With r2SCAN+rVV10, we obtain for CdZn2Sn3N6 in #7 a shear modulus of elasticity of 62 GPa and an elastic modulus of 162 GPa.
Calculations on CsMgAs in #129 with HSE06+D3 yield a calculated bandgap energy of 1.74 eV.
With DFT-HSE06, we obtain for Ca4Ti3O10 in #26 a volume per atom of 11.6 Å3/atom.
Calculations on Cs2Mg19Te20 in P-4m2 with r2SCAN+rVV10 yield a crystal density of 3.89 g cm⁻³, an energy relative to the most stable decomposition products of 35 meV atom⁻¹ and an atomisation energy per atom of 3.14 eV per atom.
With HSE06+D3, we obtain for AlGeSe in R-3m a calculated smallest direct band-gap energy Eg,dir of 1.48 eV, a calculated band-gap energy (incl. SOC) of 0.95 eV, a crystal density of 4.26 g cm⁻³ and an energy relative to the most stable decomposition products of 13 meV atom⁻¹.
Calculations on Cu16Al16SiTe16S15 in P1 (no spin) with B3LYP yield a crystal density of 4.31 g cm⁻³.
With the study of adsorption in HSE06 (starting from r2SCAN's structures), we obtain for the (100) surface plane of GaCrO3 in #12 (slab: large) an energy of adsorption of OH from the Heyd–Scuseria–Ernzerhof (HSE06) functional of 1.25 eV.
Calculations on the (111) surface plane of MoReSi4 in #123 with DFT-r2SCAN yield a surface formation energy of 1.60 J m-2.
Calculations on HfPtGe in #186 with DFT-r2SCAN yield a volume per atom of 18.7 Å3/atom.
With r2SCAN+rVV10, we obtain for YAg5Te4 in P-1 a magnetic moment per atom of 0.00 μB per atom.
Calculations on ReNiSiP in #186 with DFT-r2SCAN yield a bulk modulus B of 202 GPa.
Calculations on Sc2CO in #166 with DFT-r2SCAN yield a bulk modulus B of 174 GPa.